Calculations on interstitial C in zinc-blende BP (F-43m) (neutral) with PBEsol (remark: from a small supercell, whose images affect the defect strongly) yield a nearest-neighbor C–B distance of 1.44 Å and a C-P bond length (2 nearest P atoms) of 1.71 Å.